Computed values

## H at the bcc W Σ9 (221)[1-10] symmetric tilt GB, preferred interstitial site, areal solute density 1/0.90 nm⁻²
r²SCAN results
remark: this method missed its lab check
segregation energy from an interstitial site in bulk W (negative if bound): -0.96 eV